Simulation summary

Q: What does r2SCAN meta-GGA give for Y8C4Bi (space group C2/m)?
A: The Fermi-level DOS projected onto Y 4d orbitals (per eV per Y atom) is 0.53, the Fermi-level DOS projected onto C 2p orbitals (per eV per C atom) is 0.088, the Fermi-level DOS projected onto Bi 6s orbitals (per eV per Bi atom) is 0.025 and the Fermi-level DOS projected onto Bi 6p orbitals (per eV per Bi atom) is 0.19.

Q: What does r2SCAN+rVV10 give for inverse perovskite La3InN?
A: The Fermi-level DOS projected onto La 5d orbitals (per eV per La atom) is 0.59, the Fermi-level DOS projected onto La 4f orbitals (per eV per La atom) is 0.055, the Fermi-level DOS projected onto In 5s orbitals (per eV per In atom) is 0.002, the Fermi-level DOS projected onto In 5p orbitals (per eV per In atom) is 0.16 and the Fermi-level DOS projected onto N 2p orbitals (per eV per N atom) is 0.036.

Q: What does r2SCAN meta-GGA give for RhPdPt2 (space group P4/mmm)?
A: The Fermi-level DOS projected onto Rh 4d orbitals (per eV per Rh atom) is 1.47, the Fermi-level DOS projected onto Pd 4d orbitals (per eV per Pd atom) is 0.87 and the Fermi-level DOS projected onto Pt 5d orbitals (per eV per Pt atom) is 1.04.

Task: estimate the r2SCAN meta-GGA result for La2NbN3 (space group C2/c).
Answer: Fermi-level DOS projected onto La 5d orbitals (per eV per La atom) 0.26, Fermi-level DOS projected onto La 4f orbitals (per eV per La atom) 0.053, Fermi-level DOS projected onto Nb 4d orbitals (per eV per Nb atom) 0.29 and Fermi-level DOS projected onto N 2p orbitals (per eV per N atom) 0.052

Task: estimate the r2SCAN+rVV10 result for Sr6As2PSe (space group P2_1/c).
Answer: Fermi-level DOS projected onto Sr 4d orbitals (per eV per Sr atom) 0.24, Fermi-level DOS projected onto As 4s orbitals (per eV per As atom) 0.010, Fermi-level DOS projected onto As 4p orbitals (per eV per As atom) 0.062, Fermi-level DOS projected onto P 3p orbitals (per eV per P atom) 0.038 and Fermi-level DOS projected onto Se 4p orbitals (per eV per Se atom) 0.022

Task: estimate the r2SCAN+rVV10 result for CaLa6Te8 (space group Fm-3m).
Answer: Fermi-level DOS projected onto Ca 3d orbitals (per eV per Ca atom) 0.064, Fermi-level DOS projected onto La 5d orbitals (per eV per La atom) 0.60, Fermi-level DOS projected onto La 4f orbitals (per eV per La atom) 0.13, Fermi-level DOS projected onto Te 5s orbitals (per eV per Te atom) 0.002 and Fermi-level DOS projected onto Te 5p orbitals (per eV per Te atom) 0.042

Q: What does r2SCAN meta-GGA give for Mg2RhAg (space group P4/mmm)?
A: The Fermi-level DOS projected onto Rh 4d orbitals (per eV per Rh atom) is 0.46 and the Fermi-level DOS projected onto Ag 4d orbitals (per eV per Ag atom) is 0.045.

Task: estimate the r2SCAN meta-GGA result for SrMgAg4Sn2 (space group R-3m).
Answer: Fermi-level DOS projected onto Sr 4d orbitals (per eV per Sr atom) 0.53, Fermi-level DOS projected onto Ag 4d orbitals (per eV per Ag atom) 0.035, Fermi-level DOS projected onto Sn 5s orbitals (per eV per Sn atom) 0.027 and Fermi-level DOS projected onto Sn 5p orbitals (per eV per Sn atom) 0.34